Simulation summary

Task: estimate the HSE06 result for the (101) surface plane of Nb2Ni in I4/mcm (11.4 Å slab) (remark: doubtful: it includes the strain energy of another functional's geometry).
Answer: surface energy γ 2.67 J m⁻²

Q: What does AM05 give for the (100) surface plane of TiPt5 in Cmmm (7.7 Å slab) (remark: doubtful: it includes the strain energy of another functional's geometry)?
A: The surface energy γ is 2.59 J m⁻².

Q: What does HSE06 give for the (010) surface plane of SbAlTe3 in P2_1/m (6.1 Å slab) (remark: doubtful: it includes the strain energy of another functional's geometry)?
A: The surface energy γ is 0.22 J m⁻².

Q: What does r²SCAN+rVV10+SOC give for the (010) surface plane of ordered PbSe0.6Te0.4 in Immm (6.3 Å slab) (remark: doubtful: it includes the strain energy of another functional's geometry)?
A: The surface energy γ is 0.25 J m⁻².